Formula; Symmetry; System; Functional; Remark; Result
calcium hafnate (CaHfO3); Imma; -; DD-RSH-CAM; -; theoretical smallest direct gap 6.948 eV
ZnV4C2S; P-6m2; -; SevenNet-0 (machine-learned potential); -; formation energy from the elements -0.55 eV atom⁻¹
ZrNbB4; Pmma; 2 + 2 superlattice; HISS+SOC; -; D(E) averaged from about 0.4 eV below to about 0.4 eV above EF 0.225 states/eV per atom
Co2PtNi; I4/mmm; -; r²SCAN; -; net spin moment 1.26 μB/atom
barium hexafluoroplumbate (BaPbF6); R-3; +6.75% shear strain between [1-100] and [0001]; r²SCAN; -; static dielectric constant ε0 9.9
Ti-Au-Cu-Zn compound TiAuCuZn; F-43m; -; PET-OMat-S (machine-learned potential); -; bulk modulus K 129 GPa
Ge5Si3; Pm; +3.6% biaxial strain in the (001) plane, other dimensions held; r²SCAN+rVV10; -; "strain energy 34.26 meV per atom; average in-plane stress (σxx + σyy)/2 (tensile > 0) 6.526 GPa"
Ca-Pt-Sn compound CaPtSn; P4/nmm; -; HSE06; -; formation energy from the elements -0.82 eV atom⁻¹
La-Ag-Zn compound La2AgZn3; Cm; -; AM05; -; D(E) averaged from about 0.2 eV below to about 0.2 eV above EF 0.859 states/eV per atom
Hf-Pt-Al compound HfPtAl; P63/mmc; -; GGA-PBEsol; -; formation energy from the elements -0.93 eV atom⁻¹
lutetium scandium indium nitride (LuScIn2N4); Cmmm; -; r²SCAN; -; mean atomic volume 12.5 Å³ per atom
francium rubidium potassium hydride (FrRbKH3); C2/m; -; MGGAC; doubtful; conduction-band effective mass 0.53 m_e
NbSi5C6; P3m1; -; HSE06; -; mean atomic volume 10.9 Å³ per atom
Cd2Pb4Se3STe2; Cm; -; MACE-MPA-0 (machine-learned potential); -; formation energy from the elements -0.48 eV atom⁻¹
V-Fe compound V2Fe; Cmcm; -; MACE-MPA-0 (machine-learned potential); -; "modulus of rigidity (Hill average) 75.05 GPa; modulus of elasticity (Hill average) 199.4 GPa; Poisson's ratio (Voigt–Reuss–Hill average) 0.329; polycrystalline P-wave velocity 6.467 km s⁻¹; transverse sound velocity vt of the polycrystalline aggregate 3.267 km s⁻¹; θD from elastic constants 470.9 K"
CdK2RbCsAs2; R3m; -; GGA-PBEsol; -; mean atomic volume 40.9 Å³ per atom